Calculated properties

- Pb4Sn3S6Se (Cm, no. 8), neutral missing lead atom (VPb) (site 4 of 4), 42 atoms per supercell, pure elements as reference: rev-vdW-DF2 (remark: doubtful: it includes the strain energy of another functional's geometry) ΔE_f 1.5 eV